[r²SCAN] Zr-Co-Ni-Zn compound ZrCoNiZn (F-43m, cubic), (110) slab, slab thickness = 6.3 Å: mean NN distance = 2.508 Å, slab thickness between the outermost nuclei = 4.339 Å, minimum interatomic distance = 2.426 Å
[r²SCAN] Mo-Ir-Pt-Ni compound Mo4IrPt2Ni (Amm2, orthorhombic): electronic density of states near the Fermi level (within about 0.4 eV) = 0.858 states/eV per atom
[PBEsol] Sr-Rh compound Sr2Rh, (111)-oriented slab, roughly 8 angstroms thick: length of lattice vector a = 5.086 Å, mean NN distance = 3.108 Å, thickness between the outermost atoms = 6.469 Å
[r²SCAN] Sr-Au-Al compound Sr2AuAl7 (P4mm, tetragonal), substitutional Ga impurity at the Al site (site 1 of 5), 1-in-28 replacement: substitution energy E_sub = -0.33 eV
[MS2] PoBiBr (P3m1, trigonal), two-dimensional crystal, 1-layer-thick film (remark: doubtful: it includes the strain energy of another functional's geometry): formation energy from the elements = -0.40 eV/atom
[MACE-MPA-0 (machine-learned potential)] potassium palladium telluride K2Pd3Te4 (Fmmm, orthorhombic): compression modulus = 19 GPa
[r²SCAN] platinum sulfide PtS2, two-dimensional crystal: EA = 4.60 eV
[PET-OMat-S (machine-learned potential)] Co-Ni-Zn compound CoNi2Zn (P4/mmm, tetragonal): Voigt–Reuss–Hill shear modulus = 76.91 GPa, aggregate Young's modulus Y (VRH) = 201.0 GPa, elastic stiffness coefficient c11 = 290.1 GPa, elastic stiffness coefficient c12 = 80.40 GPa, elastic stiffness coefficient c13 = 148.7 GPa, elastic stiffness coefficient c33 = 225.1 GPa